DFT results

crystal & system & theory & remark & result \\
\hline
H-covered Si(001)-2×1, strained by −3.0% in its plane & reaction GeH4(g) + H* → GeH3* + H2(g) (exchange with a surface group; the two bonds swap partners) at a surface Si atom, 2.22 nm² cell & RPBE//r²SCAN+rVV10 & not checked against measurements; a lower path may exist & forward reaction barrier from the adsorbed state 2.68 eV; TS energy vs. separated reactants 2.85 eV; reverse activation barrier measured from the adsorbed final state 2.87 eV; overall energy barrier including desorption (largest rise from any state to a later one) 2.85 eV \\
trimethylsilylated amorphous SiO$_{2}$ (2.1 OSi(CH3)3 nm⁻², 2.1 OH nm⁻²) & etch step (*O)3Si(OH) + HF(g) → (*O)2SiF(OH) + *OH (HF breaking the Si-O back bond), at the Si that starts bonded to O at 1.60, O at 1.61, O at 1.62 and O at 1.65 Å, whose 1.60 Å bond breaks, 1.45 nm² cell & rev-vdW-DF2//r²SCAN+rVV10 & r2SCAN+rVV10 missed its lab check on barriers; one patch of a glass that a learned potential made; one site of one small amorphous model & ΔE‡ relative to the adsorbed reactants 1.37 eV; E$_{TS}$ (relative to separated reactants) 0.93 eV; reverse activation energy 0.39 eV \\
F/Si$_{0.5}$Ge$_{0.5}$(100)-(2×1) at a coverage of one F on each dimer atom & etch step (*Ge)2(*GeF)SiF + H(g) → (*Ge)(*GeF)SiHF + *Ge• (H• breaking the Si-Ge back bond, from the Si side), at a site with one Si that starts bonded to F at 1.59, Ge at 2.38, Ge at 2.38 and Ge at 2.46 Å, whose 2.38 Å bond breaks, 1.22 nm² cell & r²SCAN+rVV10 & this method missed its lab check on barriers; no saddle was found; one random arrangement of the alloy; semilocal DFT tends to lower or remove radicals' barriers & activation energy relative to the start of the reaction path 0.00 eV \\